DFT results

With rSCAN, we obtain for Li4Be2SnGe (P-4m2) (remark: doubtful: it includes the strain energy of another functional's geometry) an energy of mixing from Li2BeSn and Li2BeGe in the F-43m structure of 12.54 meV/atom.